Calculated properties

According to r2SCAN+U with independent particles and r2SCAN+U's gap, V2SiO4 in Fd-3m has an electronic permittivity by independent particles of 4.48, an absorption coefficient at 589 nm of 0.00 per μm and a limiting solar efficiency of a film 30 nm thick of 3.51 %.

According to r2SCAN+U with independent particles and r2SCAN+U's gap, Cu5V2O10 in P21/c has an electronic permittivity by independent particles of 5.67, an absorption coefficient at 589 nm of 3.89 per μm and a limiting solar efficiency of a film 50 nm thick of 9.7 %.